| Formula | Symmetry | System | Functional | Remark | Result | expt. |
|---|---|---|---|---|---|---|
| CoPtSi4 | R-3m | (11-20) face, slab thickness = 5.9 Å | DFT (PBEsol) | doubtful: it includes the strain energy of another functional's geometry | surface energy 1.62 J/m2 | - |
| zinc-blende SiGe | F-43m | (110) surface, 9.8 Å film, hydrogen-capped | vdW-DF-cx | - | ionization energy 4.55 eV | - |
| MgSnSb2 | R3m | neutral Cu interstitial, 28-atom cell | DFT (LDA) | - | density of states within about 0.4 eV of the Fermi level 0.229 states/eV per atom | - |
| Pd | Im-3m | - | MS2 | - | computed band gap 0.00 eV | Pd (phase not stated): band gap 0 eV (a metal, no gap) |
| CrFe2NiTi4 | R3m | (11-20) face, slab thickness = 8.5 Å | DFT (PBE) | doubtful | density of states within about 0.2 eV of the Fermi level 1.203 states/eV per atom | - |
| Si2WZr | Pmc21 | (010) face, slab thickness = 5.0 Å | optB88-vdW | - | density of states within about 0.2 eV of the Fermi level 0.318 states/eV per atom | - |
| ordered Ge0.375Si0.625 | Cm | neutral Si-site vacancy (VSi) (site 2 of 5), in the germanium-rich limit, using a cell of 32 atoms | DFT (PBEsol) | - | formation energy 3.38 eV | - |
| Cd2Hg3Se3Te3Zn | Cm | - | DFT (PBEsol) | - | formation energy -0.30 eV/atom | - |